Simulation summary

Formula, Symmetry, Case, Functional, Remark, Defect formation energy [eV]
RbNaSe, P4/nmm, "neutral O interstitial, 24-atom cell, from the pure elements", LAK, doubtful: it includes the strain energy of another functional's geometry, -1.20
triclinic YCu11Zn, P-1, "neutral Cu vacancy (next to 8 Cu and 2 Zn), 26-atom host supercell, chemical potentials taken from the elemental phases", PET-OMat-S (machine-learned potential), -, 0.90
monoclinic V2W3N5, Cm, "neutral N vacancy (site 4 of 5), 30-atom host supercell, chemical potentials taken from the elemental phases", DFT-HSE06, doubtful: it includes the strain energy of another functional's geometry, 0.38
tetragonal CaAgAl6, P4/mmm, "neutral Al vacancy (4-fold site), 32-atom host supercell, chemical potentials taken from the elemental phases", DFT-r2SCAN, -, 1.13
monoclinic Sn5Ge6C, Cm, "neutral Sn on the Ge site (site 5 of 6), 36-atom host supercell, chemical potentials taken from the elemental phases", DFT-r2SCAN, -, 0.12
Mg2Cd3HgS6, Cm, "neutral Hg-on-Mg antisite (site 2 of 2), 36-atom cell, from the pure elements", N12, doubtful: it includes the strain energy of another functional's geometry, 2.25
orthorhombic Ga6P2As3Sb, Pmm2, "neutral As vacancy (site 2 of 2), 24-atom host supercell, chemical potentials taken from the elemental phases", TM, doubtful: it includes the strain energy of another functional's geometry, 2.96
orthorhombic YCu3Al2, Cmcm, "neutral Al on the Y site, 24-atom host supercell, chemical potentials taken from the elemental phases", PET-OMat-S (machine-learned potential), -, 1.44
rhombohedral ordered In0.25Ga0.75S, R3m, "neutral Ga self-interstitial, 32-atom host supercell, chemical potentials taken from the elemental phases", DFT (LDA), doubtful: it includes the strain energy of another functional's geometry, 1.38
Cd5ZnS3Se3, Pm, "neutral Cd interstitial, 24-atom cell, from the pure elements", AM05, doubtful: it includes the strain energy of another functional's geometry, 2.56
Pt4NiCuAl9, P1, "neutral Pt vacancy (site 4 of 4), 45-atom cell, from the pure elements", optB88-vdW, doubtful: it includes the strain energy of another functional's geometry, 3.39
monoclinic VTaO4, P2/c, "neutral vanadium vacancy, 24-atom host supercell, chemical potentials taken from the elemental phases", DFT-r2SCAN, -, 5.20